Calculated properties

TiN(111), with a full layer of NH in the places of the next N, F atom (in F5W; bonded to W) of the adsorbed product of the step N-H* + WF6 → N-WF5* + HF, coverage 1.08 per nm² by r2SCAN+rVV10 (remark: an idealized termination; the product may have lower forms) → interatomic distance between bonded F and W atoms 1.92 Å, Δz above the uppermost heavy atom of the adsorbate-free surface 4.1 Å
baddeleyite (ZrO₂), lanthanum replacing zirconium next to gallium replacing zirconium, lowest formation energy configuration for each q by DD-r2SCAN (remark: not checked against measurements) → charge-state -2 relaxation volume, Fermi level pinned to the valence band edge 13.1 Å^3, relaxation volume ΔV_rel of the -2 charge state, Fermi energy at the conduction band edge 12.5 Å^3, strain derivative of the defect formation energy, dE_f/dε, for biaxial tension in the (001) plane, q = -2, E_F at the VBM -159 meV/%, dE^f/dε under [100] uniaxial tension, charge state -2, E_F = E_V -150 meV/%